We ran r²SCAN+rVV10 on triclinic Cl₆SrTi (space group P1̄) and found that its net magnetization is 0.0 Bohr magnetons per atom.